First-principles data

[DFT (LDA)] GaSc6InN8 (C2/m): m_e* = 0.25 m_0
[DFT (PBE)] CdInAlO4 (R3m), +2% uniaxial strain along [0001], other dimensions held (remark: doubtful: the differences between the cells may be largely numerical noise or rounding): m_e* = 0.20 m_0
[DFT (PBE)] SnC (R3m), +0.75% biaxial strain in the (0001) plane: m_e* = 0.06 m_0
[PBE+D3(BJ)] Mo4S6SeTe (Pm), at 2 GPa: m_e* = 0.68 m_0
[DFT (LDA)] rock-salt SrSe (Fm-3m): m_e* = 0.36 m_0
[DFT (PBEsol)] SnS2, sheet, +4.5% biaxial strain in its plane: m_e* = 0.41 m_0
[GLLB-SC] ordered W0.5Mo0.5Te2 (P-6m2), +4.5% biaxial strain in the (0001) plane, other dimensions held: m_e* = 0.66 m_0
[revPBE] TlO4Cl (F-43m), +1.5% biaxial strain in the (110) plane (remark: doubtful): m_e* = 0.83 m_0
[PBE+D3] rock-salt CsCl: m_e* = 0.43 m_0
[DFT (r2SCAN)] Li2SnWO6 (R3): m_e* = 0.87 m_0
[GFN1-xTB (tight binding)] Cu3AgCl4 (P-43m): m_e* = 0.55 m_0
[rSCAN] Ga4Al3As7 (R3m): m_e* = 0.08 m_0
[mBJ] KLaTi2O6 (Fm-3m) (remark: doubtful): m_e* = 0.98 m_0
[DFT (PBEsol)] ZnS (P3m1), -3.6% uniaxial strain along [0001], other dimensions held: m_e* = 0.18 m_0 [experimental value: unstrained ZnS (phase not stated): electron mass 0.28 m_e (300 K)]
[DFT (PBEsol)] B3P2As (I-4m2): m_e* = 0.32 m_0
[DFT (r2SCAN)] SnHgSe2, sheet: m_e* = 0.37 m_0
[DFT (PBEsol)] InGaAlP3 (Cm), +1% uniaxial strain along [010]: m_e* = 0.36 m_0
[DFT (PBE)] Y2InGaO6 (P-6m2), +2.4% shear strain between [11-20] and [0001]: m_e* = 0.37 m_0
[RPBE] Na2TeO3 (Pma2), -0.75% uniaxial strain along [100]: m_e* = 0.94 m_0
[GLLB-SC] HfZrSi2O8 (Amm2), at 1.5 GPa: m_e* = 0.44 m_0
[DFT (PBEsol)] cubic PbZrO3 (Pm-3m): m_e* = 0.27 m_0
[DFT (PBE)] BaFe2TiO6 (R3), +2% uniaxial strain along [0001] (remark: doubtful): m_e* = 3.95 m_0
[DFT (PBE)] TiSiO4 (P-3m1), at 2 GPa: m_e* = 1.26 m_0
[PW91] Rb2PtC2 (P-3m1): m_e* = 0.31 m_0
[mBJ] ScInAlN3 (P3m1): m_e* = 0.69 m_0
[DFT (PBEsol)] KLi3H8N4 (I-4), on the lattice of AgLi3H8N4: m_e* = 0.53 m_0
[AM05] ScTaO4 (I-4m2), -1.5% uniaxial strain along [100]: m_e* = 0.47 m_0
[DFT (PBE)] HfTi3O8 (Cmmm), +1% uniaxial strain along [100] (remark: doubtful): m_e* = 0.91 m_0
[LAK] YGaAl2N4 (C2/m), +0.5% uniaxial strain along [100] (remark: doubtful: the cells may differ in a second way, such as a distortion that only some of them made, so their differences needn't come from the stated change): m_e* = 0.55 m_0
[DFT (PBE)] Cd6STe5 (Cm): m_e* = 0.06 m_0
[DFT (r2SCAN)] ordered Sn0.25Ge0.75Se (Pm): m_e* = 0.23 m_0
[DFT (PBE)] Sc2GaAl3N6 (P-1): m_e* = 0.32 m_0